Q: What does DFT-r2SCAN give for LaPd2Sb (space group R-3m)?
A: The La-5d N(EF) per eV per La atom is 0.61, the La-4f N(EF) per eV per La atom is 0.056, the Pd-4d N(EF) per eV per Pd atom is 0.14, the Sb-5s N(EF) per eV per Sb atom is 0.027 and the Sb-5p N(EF) per eV per Sb atom is 0.21.

Q: What does DFT-r2SCAN give for InMg2Zn (space group #47)?
A: The resistivity × MFP, worst axis is 9.08 ×10⁻¹⁶ Ω m².